ordered CuGa1.5Al0.5 in P-4m2, tetragonal was studied in r²SCAN, where its ε2^inter(3 eV) equals 17 and its ε2^inter(5 eV) equals 5.6.
Within r²SCAN, Pt2FeGa in P4/mmm is found to have an ε2^inter(0.5 eV) of 56, an ε2^inter(0.75 eV) of 43, an ε2^inter(1 eV) of 37, an ε2^inter(1.25 eV) of 28, an ε2^inter(1.5 eV) of 22 and an ε2^inter(2 eV) of 26.
Within r²SCAN, Ti2Rh2Sn in P4/mbm, tetragonal is found to have an ε2^inter(3 eV) of 21 and an ε2^inter(5 eV) of 10.
Within r²SCAN, TbNi4Si in Cmmm, orthorhombic is found to have an ε2^inter(3 eV) of 9.2 and an ε2^inter(5 eV) of 6.1.
Cs2Na(CO3)2 in R-3m was studied in r²SCAN, where its ε2^inter(3 eV) equals 0.00 and its ε2^inter(5 eV) equals 0.00.
Ba3Mg3Al8 in Immm, orthorhombic was studied in r²SCAN, where its ε2^inter(0.5 eV) equals 42, its ε2^inter(0.75 eV) equals 36, its ε2^inter(1 eV) equals 25, its ε2^inter(1.25 eV) equals 32, its ε2^inter(1.5 eV) equals 31 and its ε2^inter(2 eV) equals 27.
Within r²SCAN, Y2AgGe3 in Fmmm, orthorhombic is found to have an ε2^inter(3 eV) of 14 and an ε2^inter(5 eV) of 8.0.
Within r²SCAN, CaMg3Au in P2_1/m, monoclinic is found to have an ε2^inter(0.5 eV) of 103, an ε2^inter(0.75 eV) of 71, an ε2^inter(1 eV) of 40, an ε2^inter(1.25 eV) of 25, an ε2^inter(1.5 eV) of 18 and an ε2^inter(2 eV) of 12.
Within r²SCAN, SrNi2Al in P6_3/mmc, hexagonal is found to have an ε2^inter(3 eV) of 8.3 and an ε2^inter(5 eV) of 3.0.
Within r²SCAN, Sc3RuGe3 in C2/m is found to have an ε2^inter(3 eV) of 15 and an ε2^inter(5 eV) of 10.
Within r2SCAN+rVV10, Ca2ScZrSb4 in P2/m is found to have an ε2^inter(0.5 eV) of 20, an ε2^inter(0.75 eV) of 16, an ε2^inter(1 eV) of 18, an ε2^inter(1.25 eV) of 16, an ε2^inter(1.5 eV) of 14 and an ε2^inter(2 eV) of 8.5.
U2Ga3Al in P63/mmc was studied in r²SCAN, where its ε2^inter(0.5 eV) equals 61, its ε2^inter(0.75 eV) equals 62, its ε2^inter(1 eV) equals 54, its ε2^inter(1.25 eV) equals 47, its ε2^inter(1.5 eV) equals 32 and its ε2^inter(2 eV) equals 31.
Within r²SCAN, Ba2IrZn3Sn4 in P-4m2, tetragonal is found to have an ε2^inter(3 eV) of 11 and an ε2^inter(5 eV) of 7.4.
NaHgSb in P6_3mc, hexagonal was studied in r2SCAN+rVV10, where its ε2^inter(0.5 eV) equals 4.6, its ε2^inter(0.75 eV) equals 6.2, its ε2^inter(1 eV) equals 10, its ε2^inter(1.25 eV) equals 12, its ε2^inter(1.5 eV) equals 13 and its ε2^inter(2 eV) equals 20.
Within r²SCAN, Nb2CrRu in P4/mmm is found to have an ε2^inter(3 eV) of 26 and an ε2^inter(5 eV) of 18.
Ni2In-type Cu2In was studied in r²SCAN, where its ε2^inter(3 eV) equals 11 and its ε2^inter(5 eV) equals 6.1.
Within r²SCAN, Rh2FeIn in P4/mmm is found to have an ε2^inter(3 eV) of 16 and an ε2^inter(5 eV) of 6.1.
LaNiSb in P-6m2, hexagonal was studied in r²SCAN, where its ε2^inter(0.5 eV) equals 4.9, its ε2^inter(0.75 eV) equals 4.9, its ε2^inter(1 eV) equals 31, its ε2^inter(1.25 eV) equals 27, its ε2^inter(1.5 eV) equals 20 and its ε2^inter(2 eV) equals 11.
Within r²SCAN, Y6As2P3Se in C2/m, monoclinic is found to have an ε2^inter(0.5 eV) of 1.0, an ε2^inter(0.75 eV) of 0.31, an ε2^inter(1 eV) of 0.26, an ε2^inter(1.25 eV) of 0.28, an ε2^inter(1.5 eV) of 1.8 and an ε2^inter(2 eV) of 7.3.
Within r²SCAN, V2NiCu in P4/mmm, tetragonal is found to have an ε2^inter(3 eV) of 22 and an ε2^inter(5 eV) of 8.9.
Within r²SCAN, YRhC2 in Amm2 is found to have an ε2^inter(0.5 eV) of 10, an ε2^inter(0.75 eV) of 23, an ε2^inter(1 eV) of 12, an ε2^inter(1.25 eV) of 6.5, an ε2^inter(1.5 eV) of 4.8 and an ε2^inter(2 eV) of 12.
Ba4GeSeBr2 in P2/m, monoclinic was studied in r2SCAN+rVV10, where its ε2^inter(3 eV) equals 2.7 and its ε2^inter(5 eV) equals 4.2.
La3Ni6Zn5 in Immm was studied in r²SCAN, where its ε2^inter(0.5 eV) equals 87, its ε2^inter(0.75 eV) equals 48, its ε2^inter(1 eV) equals 35, its ε2^inter(1.25 eV) equals 28, its ε2^inter(1.5 eV) equals 25 and its ε2^inter(2 eV) equals 22.
ordered BaMg0.2Zn0.8 in P4/mmm, tetragonal was studied in r²SCAN, where its ε2^inter(0.5 eV) equals 40, its ε2^inter(0.75 eV) equals 31, its ε2^inter(1 eV) equals 24, its ε2^inter(1.25 eV) equals 16, its ε2^inter(1.5 eV) equals 10 and its ε2^inter(2 eV) equals 13.
Mg5AuGa2 in Pbam, orthorhombic was studied in r²SCAN, where its ε2^inter(3 eV) equals 7.9 and its ε2^inter(5 eV) equals 2.0.
Ti2MoMn in P4/mmm was studied in r²SCAN, where its ε2^inter(0.5 eV) equals 80, its ε2^inter(0.75 eV) equals 60, its ε2^inter(1 eV) equals 45, its ε2^inter(1.25 eV) equals 37, its ε2^inter(1.5 eV) equals 33 and its ε2^inter(2 eV) equals 24.
Within r²SCAN, CuS2 in Pnnm, orthorhombic is found to have an ε2^inter(3 eV) of 4.0 and an ε2^inter(5 eV) of 4.3.
InSn3 in P-6m2, hexagonal was studied in r²SCAN, where its ε2^inter(3 eV) equals 6.4 and its ε2^inter(5 eV) equals 1.4.
Within r²SCAN, Zr2NiP2 in P63/mmc is found to have an ε2^inter(0.5 eV) of 43, an ε2^inter(0.75 eV) of 44, an ε2^inter(1 eV) of 38, an ε2^inter(1.25 eV) of 30, an ε2^inter(1.5 eV) of 26 and an ε2^inter(2 eV) of 22.
Within r²SCAN, SrZrPt2Zn2 in P-3m1, trigonal is found to have an ε2^inter(0.5 eV) of 122, an ε2^inter(0.75 eV) of 44, an ε2^inter(1 eV) of 19, an ε2^inter(1.25 eV) of 11, an ε2^inter(1.5 eV) of 9.8 and an ε2^inter(2 eV) of 12.
Within r²SCAN, LaAg4 in I4/mmm is found to have an ε2^inter(3 eV) of 5.1 and an ε2^inter(5 eV) of 7.8.
Within r²SCAN, Sc3PtC in Imma is found to have an ε2^inter(3 eV) of 10 and an ε2^inter(5 eV) of 8.7.